DFT results

According to r²SCAN, an O atom (neighbours Ga at 1.84 Å (which has 4 O), Ga at 1.87 Å (4 O), Zn at 2.00 Å (4 O); 2.7 Å from the defect) at an O vacancy holding one H (charge -1; as H on metal; the missing O was bonded to 1 In, 1 Ga and 1 Zn; nearest metals Zn at 1.8 Å, In at 2.4 Å, Ga at 2.8 Å, In at 2.9 Å and Zn at 3.0 Å) in low-density amorphous InGaZnO$_{4}$ (5.53 g/cm³) (remark: not checked against measurements; a learned potential made the glass; metals trap two of the electrons, and in HSE06 such forms are almost never as stable as charge +1; includes a lasting rearrangement of the glass; without the cell's charged background, about 0.2 eV higher per unit of positive charge; with the core hole its sign may differ) has an initial-state O 1s core-level shift (CLS) from the mean O binding energy in the defect-free film of 0.73 eV and an initial-state contribution to the O 1s binding energy shift, referenced to the same atom with no defect present of 0.20 eV.